Calculated properties

dissociation step *Si(CH$_{3}$)$_{2}$(CHCH$_{2}$) → *Si(CH$_{3}$)(CHCH$_{2}$) + *CH$_{3}$ on the Al-terminated (001) facet of theta-phase CuAl$_{2}$ by optB88-vdW//rev-vdW-DF2 (remark: not checked against measurements) => ΔE$_{rxn}$ (species adsorbed separately) -0.04 eV
amorphous indium gallium zinc oxide with an atomic ratio of In:Ga:Zn = 10:1:1, hydroxyl's O at interstitial H (charge +1) by r²SCAN with half a core hole (remark: such values missed their lab check; a learned potential made the glass; some sites aren't minima in HSE06; some sites include a lasting rearrangement of the glass) => shift of the onset of the O K-edge absorption (relative to the same atom without the defect, mean over the 4 sites where it's bonded to 2 In) 2.31 eV, O K-edge XAS onset shift vs. the same atom without the defect (mean of the 4 sites with 2 In and 1 Zn nearest neighbors) 2.29 eV, shift of the onset of the O K-edge absorption (relative to the same atom without the defect, mean over the 7 sites where it's bonded to 3 In) 2.12 eV, first-moment (centroid) shift ΔE of the O K-edge absorption versus the same atom in the defect-free host, mean for 15 sites 1.48 eV, shift in the centre of gravity of the O K-edge absorption with respect to the same atom in the absence of the defect, minimum across 15 sites 1.16 eV, shift of the intensity-weighted mean energy of the oxygen K-edge absorption from the same atom's defect-free value, maximum over 15 sites 1.91 eV